Calculated properties

When Al2SSeTe (No. 8) is calculated with GW (G₀W₀@HSE06), the computed VBM–CBM gap is 2.9 eV.
When Mg2Zn3SSe4 (R3m) (-3% biaxial strain in the (10-10) plane) is calculated with HSE06, the computed VBM–CBM gap is 2.7 eV.